DFT results

Task: estimate the r2SCAN+rVV10 result for the reaction Al(acac)3* → Al vacancy + Al(acac)3(g) at a top Al atom (originally bonded to 2 O and 2 F) on a-Al2O3 with 7.2 F/nm² (1.11 nm² cell) (remark: not checked against measurements; a state may be metastable; crowded by its periodic images; one patch of a glass that a learned potential made; the surface is metastable, as it has a lower form).
Answer: desorption energy of the etch product 2.34 eV